First-principles data

Co<sub>2</sub>Ni<sub>2</sub>Cu (10-10) (P-3m1, trigonal), 6.4 Å thick by DFT-PBEsol => surface energy σ 2.87 J/m2
cotunnite HfO<sub>2</sub> (Pnma, orthorhombic), Mg<sub>Hf</sub>, substitution level 1/8 by DFT (r2SCAN) => total magnetization of the cell 2 μB, max. atomic spin moment m<sub>s</sub> 0.549 μB